* tetragonal La2MgOY [P4/mmm], neutral La-on-Mg antisite, supercell size: 40 atoms, reference: pure elements: LDA (remark: doubtful: it includes the strain energy of another functional's geometry) formation energy 0.58 eV
* Ti2ZnAl [P4/mmm], neutral Al vacancy, 32-atom cell, from the pure elements: r2SCAN formation energy 3.12 eV
* tetragonal Al2Au7Cu [I4/mmm], neutral Al monovacancy, supercell size: 30 atoms, reference: pure elements: PBEsol formation energy 1.66 eV
* hexagonal HfMgPd2 [P6_3/mmc], neutral Hf-on-Mg antisite, supercell size: 32 atoms, reference: pure elements: PET-OMat-S (machine-learned potential) formation energy 0.37 eV
* monoclinic Ca4Mg [Cc], neutral N at an interstitial site, 30-atom supercell, Ca-rich conditions: r2SCAN+D3(BJ) (remark: doubtful: it includes the strain energy of another functional's geometry) formation energy -2.31 eV
* rock-salt ScN [Fm-3m], neutral N vacancy, 32-atom cell, Sc-rich: PBEsol formation energy -0.62 eV
* La2HfO5 [Cmcm], neutral La-on-Hf antisite, 48-atom cell, from the pure elements: HSE06 (remark: doubtful: it includes the strain energy of another functional's geometry) formation energy 4.46 eV
* rhombohedral AlIn6P5Sb2 [R3m], neutral P monovacancy (site 5 of 5), supercell size: 42 atoms, reference: pure elements: r2SCAN+D3(BJ) (remark: doubtful) formation energy 2.74 eV
* monoclinic HfSSe3Zr [P2/m], neutral Zr monovacancy (next to 2 S and 4 Se), supercell size: 24 atoms, reference: pure elements: PET-OMat-S+D3(BJ) (machine-learned potential) formation energy 7.16 eV
* tetragonal Mg2NSnY [P4/mmm], neutral C at an interstitial site, supercell size: 30 atoms, reference: pure elements: LDA (remark: doubtful: it includes the strain energy of another functional's geometry) formation energy 2.69 eV
* trigonal CsFeMo2O8 [P-3], neutral O monovacancy (4-fold site), supercell size: 36 atoms, reference: pure elements: AM05 (remark: not the ground state; doubtful: it includes the strain energy of another functional's geometry) formation energy 4.16 eV
* monoclinic NbO10SbTa2 [Cm], neutral O monovacancy (site 1 of 8), supercell size: 28 atoms, reference: pure elements: PBEsol formation energy 2.06 eV
* Ge3Si2 [Imm2], neutral Si interstitial, 30-atom cell, Ge-rich: rev-vdW-DF2 (remark: doubtful: it includes the strain energy of another functional's geometry) formation energy 3.79 eV
* orthorhombic Hg2InRbTe4 [I222], neutral In self-interstitial, supercell size: 32 atoms, reference: pure elements: LDA (remark: doubtful: it includes the strain energy of another functional's geometry) formation energy 0.30 eV
* PdTa2Te6 [C2/m], neutral Te vacancy (site 1 of 3), 27-atom cell, from the pure elements: SCAN+rVV10 (remark: doubtful: it includes the strain energy of another functional's geometry) formation energy 2.66 eV
* hexagonal LaO3Sc [P-6m2], neutral La monovacancy, supercell size: 45 atoms, reference: pure elements: BEEF-vdW (remark: doubtful: it includes the strain energy of another functional's geometry) formation energy 8.03 eV